crystal, symmetry, case, method, result
lead zirconate titanate 50/50, "Pmm2, No. 25", initial symmetry Pm, SevenNet-l3i5 (machine-learned potential), atomic volume 14.5 Å3/atom
LiIn5Se8, F-43m, -, HSE, computed minimum direct band gap 0.664 eV
TiInO3, "Pm-3m, No. 221", -, revPBE, mean density of states in a window of roughly ±0.2 eV centred on EF 0.282 states/eV per atom
RuW, "Cmmm, No. 65", keeping the WMo lattice, LDA, mean distance to the closest neighbouring atom 2.710 Å; Ru-site bond length averaged over the 8 nearest neighbours 2.711 Å